compound  space group  system  functional  remark  effective E$_a$ of diffusion by the divacancy mechanism at 300 °C, basal plane, sum of formation and migration energies [eV]  effective activation energy of diffusion perpendicular to the c axis at 300 °C, Al interstitial mechanism, formation and migration included [eV]  effective activation energy of diffusion perpendicular to the c axis at 300 °C, Re interstitial mechanism, formation and migration included [eV]
Re-Al compound Re$_2$Al  I4/mmm  0.2 at.% Re-rich  PBEsol + dilute-defect thermodynamics  the same calculation in r2SCAN missed its lab check on diffusion in compounds; a lower path may exist  7.30  8.50  8.50